At the PBE0-D3(BJ)//ωB97X-D3(BJ) level, the gas-phase dissociative electron attachment e⁻ + Si(nPr)F2 → Si(nPr)F + F⁻ (remark: not checked against measurements) shows a thermodynamic threshold (T = 0 K) of 2.00 eV.
At the PBE0-D3(BJ)//ωB97X-D3(BJ) level, the electron-impact fragmentation of MoO2Cl2 gas into the cation MoOCl2⁺ and the atomic anion O⁻ (remark: not checked against measurements) shows a thermodynamic threshold (T = 0 K) of 13.69 eV.
At the PBEsol ΔSCF on r2SCAN+rVV10 geometries level, a surface Al atom (bonded to 4 O; 2.4 Å below the adsorbate-free surface's top heavy atom) beside reacted HfCl4 (split into Cl3Hf (on Al and O) and Cl (on Al)) on Al2O3 (amorphous, bare surface) (adsorption density 0.90 nm⁻²) (remark: its lab check passed, but had no case like this; one small patch, and a learned potential made the glass; other products may be lower) shows an Al 2p3/2 chemical shift referenced to the substrate's own Al 2p3/2 line of 0.41 eV.
According to DFT-PBEsol, the band of the Si-N stretch of NH2 bonded to Si (mixed with the motion of the slab's own bonds; one mode per cell) at the reacting site before the step N-H* + SiMe3(NMe2) → N-SiMe3* + HNMe2 on NH2-terminated α-cristobalite SiO2(101) (4.9 NH2/nm²) (cell area 1.6 nm²) (remark: one of several forms of this termination) has an average interatomic distance in the bonds that stretch of 1.718 Å.